Calculated properties

- CrAl [Imma, orthorhombic], point defect V_Cr[0], supercell of 36 atoms, under aluminum-rich conditions: PET-OMat-S (machine-learned potential) formation energy 1.01 eV